Calculated properties

- unsupported 8-cation-layer ZrO2 (100) slab cleaved from the tetragonal P42/nmc phase, indices for (a, b, c) = (3.6, 3.6, 5.2) Å, 1 NH3(ads) per 37 Å² on each side: LDA on r2SCAN+rVV10 geometries (remark: not checked against measurements; it may have no barrier to the lower form; rough, as the bare film leaves this phase; only metastable) ΔE_ads per NH3 vs. the bare slab (exothermic if negative) -1.045 eV